{"compound": "NiPt", "system": "(001)-cut slab, about 8 Å thick, with Ru for the outermost Ni", "method": "GAM", "spin polarization near the Fermi level [%]": -48.12, "highest spin magnetic moment among all atomic sites [Bohr magnetons]": 2.036}